DFT results

formula; system; method; remark; result
Cl-covered RuAl(110) (4.0 Cl/nm² on the terrace); etch step *RuCl2 + *Cl → RuCl3(g) (the Ru is an adatom, and takes Cl from the terrace), 1.00 nm^2 surface supercell; transition-state theory on rev-vdW-DF2//r2SCAN+rVV10; "not checked against measurements; its electronic state is in doubt; r2SCAN+rVV10's magnetism here may be an artefact; the products lie above the transition state"; "log10 of the rate coefficient for barrier crossing in s⁻¹ at 25 °C -2.7; log10 of the rate coefficient for barrier crossing in s⁻¹ at 250 °C 4.0; log10 of the rate coefficient for barrier crossing in s⁻¹ at 600 °C 7.5"
(000-1)-oriented 4H-SiC in which every outermost carbon atom carries one hydrogen atom; etch step (*Si)3CH + NF2(g) → (*Si)3C• + NHF2(g) (NF2• taking H), supercell cross-section 0.98 nm²; transition-state theory on HSE06-D3(BJ)//r2SCAN+rVV10 with a ωB97M-V cluster correction; "r2SCAN+rVV10 missed its lab check on barriers; its electronic state is in doubt; on the hexagonally stacked one of this polytype's two terraces; semilocal DFT tends to lower or remove radicals' barriers; the products lie above the transition state"; log10 of the rate constant in s⁻¹ for reaction from the adsorbed state at 25 °C -4.2
β-Si3N4(0001) terminated with 6.0 NH2 and 6.0 NH groups per nm²; reaction N-H* + Ni(acac)2 → N-Ni(acac)* + Hacac (first ligand exchange), periodic surface cell, 1.50 nm²; transition-state theory on rev-vdW-DF2//r2SCAN+rVV10; "r2SCAN+rVV10 missed its lab check on barriers; a spin crossing wasn't calculated; the products lie above the transition state"; "log10 of the rate constant in s⁻¹ from the adsorbed state at 100 °C -9.5; log10 of the rate constant in s⁻¹ from the adsorbed state at 200 °C -4.8; log10 of the rate constant in s⁻¹ from the adsorbed state at 300 °C -1.7; log10 of the rate constant in s⁻¹ from the adsorbed state at 400 °C 0.5"
hydroxylated wurtzite ZnO(0001) with 5.6×10¹⁴ cm⁻² bridging OH groups; "reaction O-H* + O-InMe2* → (O)2InMe* + CH4 (later ligand exchange; following O-H* + InMe3 → O-InMe2* + CH4; the grafted In is bonded to one O and one OH of the surface), periodic surface cell, 1.08 nm²"; transition-state theory on RPBE//r2SCAN+rVV10; "r2SCAN+rVV10 missed its lab check on barriers; may be largely strain; the polar slab has an unscreened field"; "log₁₀ of the first-order rate constant for crossing the barrier from an intermediate, in s⁻¹, at 100 °C -1.4; log₁₀ of the first-order rate constant for crossing the barrier from an intermediate, in s⁻¹, at 200 °C 1.6; log₁₀ of the first-order rate constant for crossing the barrier from an intermediate, in s⁻¹, at 300 °C 3.6; log₁₀ of the first-order rate constant for crossing the barrier from an intermediate, in s⁻¹, at 400 °C 5.0"
bare In0.25Ga0.75N(10-10) surface; "reaction Ga(CH3)3(g) → Ga(CH3)2* + CH3* (dissociative adsorption; Ga(CH3)2 goes to the N atom and CH3 to the Ga atom) at two bonded surface atoms (bare Ga and bare N), periodic surface cell, 1.39 nm²"; transition-state theory on r2SCAN+rVV10; "this method missed its lab check on barriers; a barrierless path may exist; one random arrangement of the alloy; the saddle may be that of another motion"; "log10 of the rate constant in s⁻¹ from the adsorbed state at 700 °C 12.4; log10 of the rate constant in s⁻¹ from the adsorbed state at 900 °C 12.4; log10 of the rate constant in s⁻¹ from the adsorbed state at 1100 °C 12.5"
α-cristobalite SiO2(101) surface with 4.9 single silanol groups/nm²; "reaction O-SiH2(NMe2)* + H2O → O-SiH2(OH)* + HNMe2 (co-reactant's ligand exchange; following O-H* + SiH2(NMe2)2 → O-SiH2(NMe2)* + HNMe2; the grafted Si is bonded to one O of the surface), slab area 1.63 nm² per cell"; transition-state theory on r2SCAN+rVV10; this method missed its lab check on barriers; "log10 of the rate constant (s⁻¹) for reaction from the adsorbed state at 300 °C 6.7; log10 of the rate constant (s⁻¹) for reaction from the adsorbed state at 400 °C 7.3"
pristine Ta(110) surface; "reaction C5H5* → C5H4* + H* (ligand's decomposition on a metal; following CpH → C5H5* + H), periodic surface cell, 1.23 nm²"; transition-state theory on rev-vdW-DF2//r2SCAN+rVV10; -; "log10 of the rate coefficient for crossing the barrier, in s⁻¹, at 100 °C 4.3; log10 of the rate coefficient for crossing the barrier, in s⁻¹, at 200 °C 6.3; log10 of the rate coefficient for crossing the barrier, in s⁻¹, at 300 °C 7.6; log10 of the rate coefficient for crossing the barrier, in s⁻¹, at 400 °C 8.5"
hydroxylated m-ZrO2(001) slab carrying 7.5 bridging OH groups per square nanometre; "reaction O-AlMeCl* + H2O → O-AlCl(OH)* + CH4 (co-reactant's ligand exchange; following O-H* + AlMe2Cl → O-AlMeCl* + CH4; the grafted Al is bonded to two O and one OH of the surface), slab area 1.07 nm² per cell"; transition-state theory on HSE06-D3(BJ)//r2SCAN+rVV10; "r2SCAN+rVV10 missed its lab check on barriers; a higher saddle may lie on the way; the barrier may be largely the molecule's release from another site"; log10 of the rate constant (s⁻¹) for reaction from the adsorbed state at 400 °C 4.9
otherwise clean InP(111)A 2×2 surface; reaction Cl* + H* → HCl(g) (recombinative desorption) at two bonded surface atoms (In-Cl and P-H), periodic surface cell, 1.80 nm²; transition-state theory on RPBE//r2SCAN+rVV10; r2SCAN+rVV10 missed its lab check on barriers; "log10 of the rate coefficient for crossing the barrier, in s⁻¹, at 400 °C 4.8; log10 of the rate coefficient for crossing the barrier, in s⁻¹, at 550 °C 6.3; log10 of the rate coefficient for crossing the barrier, in s⁻¹, at 700 °C 7.4"
Si(110), with one H on each top Si atom; etch step (*Si)(*SiH)2SiF + HF(g) + NH3(g) → (*SiH)2SiF2 + *SiH + NH3(g) (HF breaking the Si-Si back bond, with NH3 as the proton's relay), 1.25 nm² cell; transition-state theory on r2SCAN+rVV10; "this method missed its lab check on barriers; the saddle may be that of another motion"; "log10 of the rate constant in s⁻¹ for reaction from the adsorbed state at 25 °C -9.5; log10 of the rate constant in s⁻¹ for reaction from the adsorbed state at 250 °C -0.8; log10 of the rate constant in s⁻¹ for reaction from the adsorbed state at 600 °C 3.7"
hydroxylated bixbyite In2O3(111), with 3.4 bridging OH per nm²; reaction OH* + H2O2 → OOH* + H2O (surface group's replacement), 1.78 nm² cell; transition-state theory on r2SCAN+rVV10; "not checked against measurements; a higher saddle may lie on the way; the barrier may be largely the molecule's release from another site; the products lie above the transition state; the saddle may be that of another motion"; "log10 of the rate constant in s⁻¹ from the adsorbed state at 100 °C 8.0; log10 of the rate constant in s⁻¹ from the adsorbed state at 200 °C 9.1; log10 of the rate constant in s⁻¹ from the adsorbed state at 300 °C 9.9; log10 of the rate constant in s⁻¹ from the adsorbed state at 400 °C 10.4"
hydroxylated Al2O3(0001) of the α phase, with 15.3 bridging OH groups per nm²; "reaction O-H* + O-Al(OH)2* → (O)2Al(OH)* + H2O (condensation; following O-H* + AlMe3 → O-AlMe2* + CH4 and then O-AlMe2* + H2O → O-AlMe(OH)* + CH4 and then O-AlMe(OH)* + H2O → O-Al(OH)2* + CH4; the grafted Al is bonded to one O and one OH of the surface), slab area 1.37 nm² per cell"; transition-state theory on r2SCAN+rVV10; "not checked against measurements; the products lie above the transition state"; "log_10 of the elementary rate constant k in s⁻¹ for passage over the barrier at T = 100 °C 3.7; log_10 of the elementary rate constant k in s⁻¹ for passage over the barrier at T = 200 °C 5.6; log_10 of the elementary rate constant k in s⁻¹ for passage over the barrier at T = 300 °C 6.8; log_10 of the elementary rate constant k in s⁻¹ for passage over the barrier at T = 400 °C 7.6"
hydroxylated (0001) slab of hexagonal La2O3 bearing 10.0 OH per square nanometer of surface; "reaction O-H* + O-AlMe2* → (O)2AlMe* + CH4 (later ligand exchange; following O-H* + AlMe3 → O-AlMe2* + CH4; the grafted Al is bonded to one O and one OH of the surface), periodic surface cell, 1.20 nm²"; transition-state theory on ωB97M-V//r2SCAN+rVV10; "r2SCAN+rVV10 missed its lab check on barriers; may be largely strain; other bonds change too"; "log10 of the rate coefficient for crossing the barrier, in s⁻¹, at 100 °C -4.6; log10 of the rate coefficient for crossing the barrier, in s⁻¹, at 200 °C -1.0; log10 of the rate coefficient for crossing the barrier, in s⁻¹, at 300 °C 1.3; log10 of the rate coefficient for crossing the barrier, in s⁻¹, at 400 °C 2.9"
bare Ir(111); "reaction OMe* → H2C=O* + H* (ligand's decomposition on a metal; following MeOH → OMe* + H), 1.02 nm² cell"; transition-state theory on r2SCAN+rVV10; -; "log10 of the rate coefficient for crossing the barrier, in s⁻¹, at 100 °C 11.1; log10 of the rate coefficient for crossing the barrier, in s⁻¹, at 200 °C 11.4; log10 of the rate coefficient for crossing the barrier, in s⁻¹, at 300 °C 11.6; log10 of the rate coefficient for crossing the barrier, in s⁻¹, at 400 °C 11.8"
otherwise clean Si(001)-2×1; "reaction SiH2Cl* → SiH2* + Cl* (decomposition of an adsorbed fragment; the group's Cl moves to a surface Si atom that is three or more bonds from its site, and its Si atom bonds to a surface Si atom that is two bonds from its site) at the two atoms of one dimer (Si-SiH2Cl and Ge-Cl), 2.36 nm² cell"; transition-state theory on RPBE//r2SCAN+rVV10; "r2SCAN+rVV10 missed its lab check on barriers; a state with two lone dangling bonds may have a lower, spin-polarized form; the reference surface relaxed to a lower form"; "log10 of the rate coefficient for crossing the barrier, in s⁻¹, at 400 °C 6.4; log10 of the rate coefficient for crossing the barrier, in s⁻¹, at 600 °C 7.7; log10 of the rate coefficient for crossing the barrier, in s⁻¹, at 800 °C 8.4; log10 of the rate coefficient for crossing the barrier, in s⁻¹, at 1000 °C 9.0"
bare Ge(100), with buckled dimers (p(2×2)); reaction MgCp2 → Mg(C5H5)* + C5H5* (dissociative adsorption), 1.28 nm² cell; transition-state theory on rev-vdW-DF2//r2SCAN+rVV10; r2SCAN+rVV10 missed its lab check on barriers; "log₁₀ of the first-order rate constant for crossing the barrier from an intermediate, in s⁻¹, at 100 °C 5.3; log₁₀ of the first-order rate constant for crossing the barrier from an intermediate, in s⁻¹, at 200 °C 7.0; log₁₀ of the first-order rate constant for crossing the barrier from an intermediate, in s⁻¹, at 300 °C 8.1; log₁₀ of the first-order rate constant for crossing the barrier from an intermediate, in s⁻¹, at 400 °C 8.9"
(111) face of germanium capped with hydrogen atoms; reaction H* + H* → H2(g) (recombinative desorption) at two neighbouring top atoms (Ge-H and Sn-H), periodic surface cell, 1.25 nm²; transition-state theory on rev-vdW-DF2//r2SCAN+rVV10; r2SCAN+rVV10 missed its lab check on barriers; "log10 of the rate coefficient for crossing the barrier, in s⁻¹, at 300 °C 3.5; log10 of the rate coefficient for crossing the barrier, in s⁻¹, at 400 °C 5.0; log10 of the rate coefficient for crossing the barrier, in s⁻¹, at 500 °C 6.0"
bare TiO2(110) (rutile); reaction SiH3(NiPr2) → SiH3* + NiPr2* (dissociative adsorption), periodic surface cell, 1.15 nm²; transition-state theory on rev-vdW-DF2//r2SCAN+rVV10; "r2SCAN+rVV10 missed its lab check on barriers; sensitive to the slab's thickness"; "log10 of the rate constant in s⁻¹ from the adsorbed state at 100 °C -0.8; log10 of the rate constant in s⁻¹ from the adsorbed state at 200 °C 2.0; log10 of the rate constant in s⁻¹ from the adsorbed state at 300 °C 3.9; log10 of the rate constant in s⁻¹ from the adsorbed state at 400 °C 5.2"
(01-12) GaF3 at the fivefold site; ligand transfer F* + Al(C2H5)3 → C2H5* + AlF(C2H5)2, which hands C2H5 to a top Ga atom (originally bonded to 5 F), 2.01 nm^2 surface supercell; transition-state theory on RPBE//r2SCAN+rVV10; "r2SCAN+rVV10 missed its lab check on barriers; a lower path may exist"; "log10 of the rate constant (s⁻¹) from the adsorbed state at 150 °C 0.9; log10 of the rate constant (s⁻¹) from the adsorbed state at 250 °C 3.2; log10 of the rate constant (s⁻¹) from the adsorbed state at 350 °C 4.7"
otherwise adsorbate-free β2(2×4) GaAs(001); "reaction AsH2C(CH3)3(g) + CH3* → AsHC(CH3)3* + CH4(g) (exchange with a surface group; the molecule's H atom bonds to the surface group's C atom, and the rest of the molecule stays on the surface) at a surface Ga atom at the trench's edge, As-H at a neighbouring site, 2.55 nm² periodic surface cell"; transition-state theory on ωB97M-V//r2SCAN+rVV10; not checked against measurements; "log10 of the rate constant in s⁻¹ from the adsorbed state at 400 °C -0.8; log10 of the rate constant in s⁻¹ from the adsorbed state at 550 °C 1.6; log10 of the rate constant in s⁻¹ from the adsorbed state at 700 °C 3.3"
amorphous InGaZnO4 with 6.9 OH per nm²; reaction OH* + EtOH → OEt* + H2O (surface group's replacement), 1.16 nm² cell; transition-state theory on rev-vdW-DF2//r2SCAN+rVV10; "not checked against measurements; one patch of a glass that a learned potential made; the barrier may be largely the molecule's release from another site; the products lie above the transition state"; "log10 of the rate constant (s⁻¹) for reaction from the adsorbed state at 300 °C 8.2; log10 of the rate constant (s⁻¹) for reaction from the adsorbed state at 400 °C 8.9"
H-terminated AlN(0001) apart from the reaction site; "reaction C2H5* → H* + C2H4(g) (β-hydride elimination; the group's β H atom goes to a surface Al atom that is two bonds from its site) at two neighbouring top atoms (Al-C2H5 and Al-H), 75% H coverage of the top-layer atoms, lateral cell area 1.00 nm²"; transition-state theory on HSE06-D3(BJ)//r2SCAN+rVV10; "not checked against measurements; the products lie above the transition state"; "log10 of the rate coefficient for crossing the barrier, in s⁻¹, at 1100 °C 10.1; log10 of the rate coefficient for crossing the barrier, in s⁻¹, at 1350 °C 10.6; log10 of the rate coefficient for crossing the barrier, in s⁻¹, at 1600 °C 11.0"
hydroxylated β-Ga2O3(010), with 5.8 terminal OH and 5.8 bridging OH per nm²; reaction O-H* + AlMe3 → O-AlMe2* + CH4 (first ligand exchange), 1.37 nm² cell; transition-state theory on r2SCAN+rVV10; this method missed its lab check on barriers; "log10 of the rate constant in s⁻¹ from the adsorbed state at 100 °C 7.2; log10 of the rate constant in s⁻¹ from the adsorbed state at 200 °C 8.5; log10 of the rate constant in s⁻¹ from the adsorbed state at 300 °C 9.3; log10 of the rate constant in s⁻¹ from the adsorbed state at 400 °C 9.9"
HfF4(100); "ligand transfer F* + AlCl(CH3)2 → Cl* + AlF(CH3)2, which hands Cl to a top Hf atom (originally bonded to 6 F; already with 1 Cl in place of as many F), 1.52 nm^2 surface supercell"; transition-state theory on ωB97M-V//r2SCAN+rVV10; "r2SCAN+rVV10 missed its lab check on barriers; a higher saddle may lie on the way; a lower path may exist; the products lie above the transition state; the saddle may be that of another motion"; "log10 of the rate constant (s⁻¹) from the adsorbed state at 150 °C 4.0; log10 of the rate constant (s⁻¹) from the adsorbed state at 250 °C 5.8; log10 of the rate constant (s⁻¹) from the adsorbed state at 350 °C 7.0"